Calculated properties

Al-doped tetragonal (P42/nmc) HfO2 with Al on 6.25% of cation sites and compensating vacancies on 1.56% of O sites, stress-free, one quasi-random Hf30Al2O63 cell | DFT (PBEsol) (remark: the same calculation in r2SCAN+rVV10 missed its lab check; the tetragonal cell is distorted, and is tetragonal only on average) | average clamped static dielectric constant 31.0 | smallest principal value of εr^S (static) 22.5 | intermediate principal clamped static permittivity ε^S 33.2 | ε_max^S (static, largest principal value) 37.4
W [Im-3m], W vacancy at the top of the slip by 1/2[1-11] on (110) | r2SCAN meta-GGA | relaxation volume far from the fault -5.6 Å³
amorphous mixed oxide of indium, gallium and zinc in the atomic proportions 1:2:1, Zn atom (bonded to 3 O and 1 H; to 4 O without the defect; 1.71 Å from the defect) at an O vacancy holding one H (charge +1; as H on metal; the missing O was bonded to 1 Ga and 3 Zn; nearest metals Zn at 1.7 Å, Zn at 1.9 Å, Zn at 2.1 Å, Ga at 2.7 Å and In at 3.5 Å) | LAK on r2SCAN geometries (remark: such values missed their lab check; a learned potential made the glass) | ⁶⁷Zn quadrupole coupling constant (C_Q) 24.2 MHz
amorphous mixed oxide of indium, gallium and zinc in the atomic proportions 1:3:2, O atom (bonded to 2 In and 1 Ga; 2.20 Å from the defect) at interstitial H (charge -1; as a hydroxyl; nearest metals Ga at 2.4 Å, Zn at 2.7 Å, Ga at 2.9 Å, In at 3.1 Å and In at 3.2 Å) | HSE06 on r2SCAN geometries (remark: such values missed their lab check; a learned potential made the glass; metals trap two of the electrons, and in HSE06 such forms are almost never as stable as charge +1; includes a lasting rearrangement of the glass) | ¹⁷O quadrupole coupling C_Q (eQV_zz/h) 5.81 MHz